Computed values

At the HSE06 hybrid DFT level, interstitial hydrogen in amorphous indium gallium zinc oxide (In:Ga:Zn = 3:1:2) (mean over 6 sites with 3 In around the hydroxyl's O) (remark: a learned potential made the glass; not checked against measurements) shows a lowest single-hop barrier (charge +1, the proton moves to another O) of 0.74 eV.

At the DD-PBE0 level, interstitial hydrogen in amorphous indium gallium zinc oxide (In:Ga:Zn = 1:1:2) (mean over sites) (remark: a learned potential made the glass; not checked against measurements) shows a lowest single-hop barrier (charge +1, the proton moves to another O) of 0.73 eV.